Calculated properties

InGaZnO4 (amorphous, low density, 5.24 g/cm³), Zn atom (neighbours O at 1.88, 1.89, 2.03 and 2.04 Å; nearest metal In at 2.79 Å; 4.38 Å from the defect) at an O vacancy (charge +1; the missing O was bonded to 1 In, 2 Ga and 1 Zn; nearest metals Ga at 1.8 Å, Ga at 1.9 Å, In at 2.7 Å, Zn at 2.9 Å and Zn at 3.7 Å)
functional: HSE06 on r2SCAN geometries
remark: a learned potential made the glass; this form is never the stable one in HSE06
local s spin magnetization inside the PAW sphere: 0.002 electrons
p-electron spin moment of the atom within its PAW sphere: 0.002 electrons
l = 2 spin population in the atom's PAW augmentation sphere: 0.001 electrons